DFT results

formula; space group; case; functional; remark; ΔEf [eV]
ZrVO4; P2/c; neutral Cu interstitial, 24-atom cell, from the pure elements; GGA-PBEsol; -; 3.30
SrPd2Bi; R-3m, No. 166; neutral strontium monovacancy, 32-site supercell, all Δμ = 0 relative to the elemental phases; r2SCAN+SOC; doubtful: it includes the strain energy of another functional's geometry; 3.32
Hf3PdNiAuAl3; P3, No. 143; neutral hafnium-on-aluminum antisite, 27-site supercell, all Δμ = 0 relative to the elemental phases; GGA-PBEsol; -; 1.50
BaGaAl; P3m1, No. 156; neutral aluminum monovacancy, 54-site supercell, all Δμ = 0 relative to the elemental phases; MACE-MPA-0 (machine-learned potential); -; 1.25
HfPd4In3; I4/mmm, No. 139; neutral palladium-on-hafnium antisite, 32-site supercell, all Δμ = 0 relative to the elemental phases; OFR2; doubtful: it includes the strain energy of another functional's geometry; 1.15
Sc3NbO; Pm-3m; neutral O vacancy, 40-atom cell, from the pure elements; HSE; doubtful: it includes the strain energy of another functional's geometry; 5.79
Na2Li2SrP2; R-3m, No. 166; neutral phosphorus monovacancy, 49-site supercell, all Δμ = 0 relative to the elemental phases; GGA-PBEsol; -; 3.35
RbMg4Sb3; P4/mmm, No. 123; neutral rubidium monovacancy, 32-site supercell, all Δμ = 0 relative to the elemental phases; GGA-PBEsol; -; 2.62
Zr6PdBi2; P31m; neutral Zr vacancy (14-fold site), 27-atom cell, from the pure elements; optB88-vdW; doubtful: it includes the strain energy of another functional's geometry; 2.05
Sc2PtPd; Fm-3m, No. 225; neutral palladium-on-platinum antisite, 32-site supercell, all Δμ = 0 relative to the elemental phases; r²SCAN; -; 0.89
PdAu14In; Amm2, No. 38; neutral gold monovacancy (site 4 of 7), 32-site supercell, all Δμ = 0 relative to the elemental phases; MACE-MPA-0 (machine-learned potential); -; 0.31
In4N2PAs; P3m1, No. 156; neutral nitrogen monovacancy (site 2 of 2), 32-site supercell, all Δμ = 0 relative to the elemental phases; GGA-PBEsol; -; 0.51